alpha-germanium nitride, -1% biaxial strain parallel to (0001) | r2SCAN | calculated lowest direct bandgap 2.983 eV